We ran DFT-PBEsol on GaIn3As3Sb (Cm) and found that its formation enthalpy is -0.2 eV per atom. When tetragonal Au<sub>2</sub>CdSiTe<sub>4</sub> (I-42m) is calculated with PET-OMAD-S+D3(BJ) (machine-learned potential), the formation enthalpy is 0.1 eV per atom. We ran rSCAN on trigonal intermetallic Ti<sub>2</sub>RhAl<sub>3</sub> (P3m1) and found that its formation enthalpy is -0.3 eV per atom. We ran DFT-r2SCAN on monoclinic YAuS<sub>2</sub> (yttrium gold sulfide) (P2/m) and found that its formation enthalpy is -1.4 eV per atom. We ran WC on Hf2SnPtS8 (C2/m) (remark: doubtful: it includes the strain energy of another functional's geometry) and found that its formation enthalpy is -0.9 eV per atom. When AlVO4 (C2/m) is calculated with r²SCAN+rVV10, the formation enthalpy is -2.9 eV per atom. We ran PET-MAD-S 1.6+D3(BJ) (machine-learned potential) on HgAt2 (P42/nmc) and found that its formation enthalpy is -0.4 eV per atom. When orthorhombic SnMoTe<sub>4</sub> (tin molybdenum telluride) (Pmmn) is calculated with SCAN+rVV10, the formation enthalpy is 0.0 eV per atom. We ran SevenNet-l3i5 (machine-learned potential) on monoclinic ordered Rb<sub>0.5</sub>Cs<sub>0.5</sub>PbAs (C2/m) and found that its formation enthalpy is -0.4 eV per atom. When tetragonal intermetallic PdAgAl<sub>2</sub> (P4/mmm) is calculated with DFT-HSE06 (remark: doubtful: it includes the strain energy of another functional's geometry), the formation enthalpy is -0.5 eV per atom. When orthorhombic Ca<sub>2</sub>MnO<sub>3</sub> (calcium manganese oxide) (Immm) is calculated with DFT-PBEsol, the formation enthalpy is -2.5 eV per atom. We ran AM05 on rhombohedral Al<sub>7</sub>P<sub>4</sub>As<sub>3</sub> (R3) (remark: doubtful: it includes the strain energy of another functional's geometry) and found that its formation enthalpy is -0.5 eV per atom. We ran DFT-r2SCAN on cubic NaBaHgSb (sodium barium mercury antimonide) (F-43m) and found that its formation enthalpy is -0.8 eV per atom. We ran r²SCAN+D3(BJ) on trigonal Rb<sub>2</sub>NaRhBr<sub>6</sub> (rubidium sodium rhodium bromide) (P-3m1) and found that its formation enthalpy is -1.6 eV per atom. We ran OFR2 on HfWO4 (Cmmm) and found that its formation enthalpy is -2.6 eV per atom. We ran SevenNet-l3i5 (machine-learned potential) on tetragonal intermetallic PdAuIn<sub>2</sub> (P4/mmm) (remark: doubtful: it relaxed to a cell whose proportions differ from the given one's by over 8%) and found that its formation enthalpy is -0.3 eV per atom. We ran LAK on PdAl4Si (I41/amd) (remark: doubtful: it includes the strain energy of another functional's geometry) and found that its formation enthalpy is -0.2 eV per atom. When orthorhombic Mg<sub>2</sub>ZnS<sub>2</sub>Se (Cmc2<sub>1</sub>) is calculated with MS-B86bl (remark: doubtful: the cell isn't fully relaxed), the formation enthalpy is -1.2 eV per atom. We ran DFT-HSE06 on tetragonal ordered Y<sub>3</sub>CuAl<sub>0.5</sub>In<sub>1.5</sub> (I4mm) and found that its formation enthalpy is -0.5 eV per atom. We ran DFT (LDA) on monoclinic CrAuSe<sub>4</sub> (chromium gold selenide) (P2/m) (remark: doubtful: it includes the strain energy of another functional's geometry) and found that its formation enthalpy is -0.2 eV per atom. We ran DFT-r2SCAN on rhombohedral ScY<sub>2</sub>Ga<sub>2</sub>N<sub>5</sub> (scandium yttrium gallium nitride) (R3m) and found that its formation enthalpy is -1.2 eV per atom. We ran DFT-PBEsol on monoclinic Ta<sub>2</sub>NbCN<sub>2</sub> (Pm) and found that its formation enthalpy is -1.0 eV per atom. When orthorhombic BaLuCuSe<sub>3</sub> (barium lutetium copper selenide) (Cmcm) is calculated with DFT-PBEsol, the formation enthalpy is -1.6 eV per atom. When rhombohedral Sc<sub>2</sub>SiSe (R-3m) is calculated with DFT-HSE06, the formation enthalpy is -1.3 eV per atom.